First-principles data

Formula  Space group  Case  Functional  Remark  Result
ordered Mg₀.₂₅Zn₀.₇₅Se  P4̄3m, #215  Hf_Zn, an ordered alloy, in the growth that favours it most, with chemical potentials relative to the elements of -1.25 eV for Hf and 0 eV for Zn  r2SCAN with HSE06 band edges  not checked against measurements  formation energy at the VBM for charge state +2 -1.52 eV; formation energy at the VBM for charge state +1 0.34 eV; formation energy at the VBM for charge state 0 2.89 eV; formation energy at the VBM for charge state -1 5.84 eV; formation energy at the VBM for charge state -2 8.86 eV; formation energy with the Fermi level at midgap 1.12 eV
galena (PbS)  -  Asᵢ, in the growth that favours it most, with chemical potentials relative to the elements of 0 eV for As  r2SCAN+rVV10 with HSE06 band edges  a lower state may be missing; not checked against measurements  formation energy at the VBM for charge state +2 2.46 eV; formation energy at the VBM for charge state +1 2.38 eV; formation energy at the VBM for charge state 0 2.91 eV; formation energy at the VBM for charge state -1 3.22 eV; formation energy with the Fermi level at midgap 2.79 eV
As₂Se₃  C2/m, #12  Taᵢ, with the pure elements as reservoirs  hybrid DFT (HSE06)  a lower state may be missing; the guest may have taken a host atom's site; an unsure finite-size correction; a hybrid suits this metal reservoir poorly; not checked against measurements  formation energy at the VBM for charge state +5 -2.58 eV
CdTe  -  Hf_Cd, in the growth that favours it most, with chemical potentials relative to the elements of -0.87 eV for Hf and 0 eV for Cd  r2SCAN+rVV10 with HSE06 band edges  not checked against measurements  formation energy at the VBM for charge state +2 -0.39 eV; formation energy with the Fermi level at midgap 1.19 eV
PbZrO₃  Pbam, #55  Ptᵢ, in the growth that favours it most, with chemical potentials relative to the elements of 0 eV for Pt  r2SCAN with HSE06 band edges  a lower state may be missing; not checked against measurements  formation energy at the VBM for charge state -2 8.89 eV; formation energy at the VBM for charge state -3 12.62 eV; formation energy at the VBM for charge state -4 15.83 eV; formation energy with the Fermi level at midgap 2.51 eV
monoclinic yttrium aluminum nitride (YAl<sub>3</sub>N<sub>4</sub>)  #8  Mn atom occupying an Y lattice site, atomically ordered alloy, growth limit most favourable to defect formation, manganese and yttrium chemical potentials of -0.43 and -2.89 eV, respectively, measured from the elements  r2SCAN with HSE06 band edges  the host itself is unstable; the chemical potentials are unsure; the defect may not keep this charge in a larger cell; not checked against measurements  formation energy at the VBM for charge state +3 -3.19 eV
ordered Mg₀.₇₅Cd₀.₂₅Te  P4̄3m, #215  B_Te, an ordered alloy, in the growth that favours it most, with chemical potentials relative to the elements of -0.04 eV for B and -1.03 eV for Te  r2SCAN+rVV10 with HSE06 band edges  a lower state may be missing; an unsure finite-size correction; not checked against measurements  formation energy at the VBM for charge state +5 3.21 eV
ordered Ga₀.₇₅Al₀.₂₅P  P4̄3m, #215  Sn_Al, an ordered alloy, in the growth that favours it most, with chemical potentials relative to the elements of 0 eV for Sn and -1.39 eV for Al  r2SCAN with HSE06 band edges + a hydrogenic model with r2SCAN's band mass  not checked against measurements  formation energy at the VBM for charge state 0 1.41 eV